Simulation summary

1. Mn3FeCo4Sb2 [R-3m], (01-12) surface: r2SCAN meta-GGA E_surf 1.7 J m-2
2. K6CdAs2Se(01-15) slab [#166]: r2SCAN+rVV10 E_surf 0.3 J m-2